Simulation summary

| crystal | theory | remark | result |
|---|---|---|---|
| Si(100) covered by NaCl(100) | r²SCAN+rVV10 with HSE06 band edges | - | valence offset (film less substrate) -3.72 eV; conduction offset (film less substrate) 1.85 eV |
| Na(110)/WS₂(0001) stack | r²SCAN+rVV10 | - | shortest distance across 2.77 Å; interface dipole -1.41 eV |
| KMgF₃(110) covered by LaTaO₄(100) | r²SCAN+rVV10 with HSE06 band edges | - | valence offset (film less substrate) 3.21 eV; conduction offset (film less substrate) -1.59 eV |
| W(110) on a ZrO₂(100) (polar orthorhombic hafnia type) substrate | r²SCAN+rVV10 | this method failed a lab check: a work of adhesion's change between two substrates | work of separation 2.20 J/m²; work of adhesion (at most twice the metal's surface energy) 2.20 J/m²; contact angle 116 degrees |